Simulation summary

ZnLaSrSbO₆ in P-1 by DFT-r2SCAN => modulus of rigidity 62 GPa, Young's modulus 164 GPa
Sr7Ag24BeF48 in P1 by DFT-r2SCAN => modulus of rigidity 11 GPa, Young's modulus 31 GPa
Ag₈LaTe₆ in R-3 by r2SCAN+rVV10 => modulus of rigidity 13 GPa, Young's modulus 34 GPa
PuLuO₄ in R-3m by DFT-r2SCAN => modulus of rigidity 90 GPa, Young's modulus 235 GPa
Ta₂Sr₄S₉ in P2/c by DFT-r2SCAN => modulus of rigidity 21 GPa, Young's modulus 55 GPa
Ti₃ScN₄ in Cmmm by DFT-r2SCAN => modulus of rigidity 194 GPa, Young's modulus 471 GPa
Mo₆MgCaS₈ in P1 by DFT-r2SCAN => modulus of rigidity 34 GPa, Young's modulus 89 GPa
Hf₂TlSe₄ in Cmcm by r2SCAN+rVV10 => modulus of rigidity 20 GPa, Young's modulus 50 GPa
Y5W6O26 in P-1 by r2SCAN+U => modulus of rigidity 34 GPa, Young's modulus 89 GPa
Rh6InAl4Sn in Pmmm by DFT-r2SCAN => modulus of rigidity 88 GPa, Young's modulus 230 GPa
NiAl6TiO12 in P-1 by DFT-r2SCAN => modulus of rigidity 133 GPa, Young's modulus 338 GPa
CsCo3Ge4 in R-3m by r2SCAN+rVV10 => modulus of rigidity 34 GPa, Young's modulus 81 GPa
Li5Zn2N3 in R3m by DFT-r2SCAN => modulus of rigidity 39 GPa, Young's modulus 98 GPa
TaS2I2 in C2/m by DFT-r2SCAN => modulus of rigidity 9 GPa, Young's modulus 23 GPa
TiMg₆Se₈ in Fm-3m by r2SCAN+rVV10 => modulus of rigidity 39 GPa, Young's modulus 96 GPa
GaNi₃CoGe₃ in R3 by DFT-r2SCAN => modulus of rigidity 63 GPa, Young's modulus 166 GPa
TiFe14Co26Ni4Cu2Ga16Ge in Pm by DFT-r2SCAN => modulus of rigidity 89 GPa, Young's modulus 229 GPa
Hg₂Fe₃Ti₄ in I4/mmm by DFT-r2SCAN => modulus of rigidity 31 GPa, Young's modulus 84 GPa
Li4In6Se11 in C2 by r2SCAN+rVV10 => modulus of rigidity 15 GPa, Young's modulus 39 GPa
Zr₆Sc₂Mg₂C₃N₇ in Cmmm by DFT (LDA) => modulus of rigidity 178 GPa, Young's modulus 428 GPa
Hf₃La₂N₆ in C2/m by DFT-r2SCAN => modulus of rigidity 99 GPa, Young's modulus 248 GPa
BaSrCdTe3 in Pnma by r2SCAN+rVV10 => modulus of rigidity 17 GPa, Young's modulus 43 GPa
PdRuO4 in P2/m by DFT-r2SCAN => modulus of rigidity 99 GPa, Young's modulus 259 GPa
Au₂BeO₄ in P4/nmm by r2SCAN+rVV10 => modulus of rigidity 55 GPa, Young's modulus 146 GPa